DFT results

optB88-vdW//rev-vdW-DF2 gives Mo(NH)Br₄* → Mo(HBr)NBr₃* on the Mo/N-terminated β-Mo₂N(001) surface (remark: this method puts whole depositions too far uphill) a reaction energy (each species adsorbed separately) of 1.35 eV.